Computed values

formula & case & method & remark & result \\
\hline
bare Ru(0001) & surface Ru atom (bonded to H and 9 Ru; level with the adsorbate-free surface's top heavy atom) beside intact adsorbed SiH3(NiPr2), coverage 0.99 per nm² & r2SCAN ΔSCF on r2SCAN+rVV10 geometries & its lab check passed, but had no case like this; at best metastable, as a reacted form is lower & E$_{B}$(Ru 3d5/2) (E$_{F}$ = 0, calibrated to one experimental line) 279.67 eV; XPS chemical shift of Ru 3d5/2 from the substrate component -0.32 eV; initial-state contribution to the Ru 3d5/2 core-level shift relative to the substrate peak -0.28 eV; screening component of the substrate-referenced ruthenium 3d5/2 binding-energy shift -0.04 eV \\
clean RuAl(110) & surface Ru atom (bonded to 6 Al and 4 Ru, and to Cl of the adsorbate; level with the adsorbate-free surface's top heavy atom; one of 3 alike) beside reacted WOCl4 (split into Cl3OW (on Al and Ru) and Cl (on Al and Ru)), coverage 1.00 per nm² & PBEsol ΔSCF on r2SCAN+rVV10 geometries & its lab check passed, but had no case like this; its calibration, in a metal, may not carry over; other products may be lower & E$_{B}$(Ru 3d5/2) (E$_{F}$ = 0, calibrated to one experimental line) 278.64 eV \\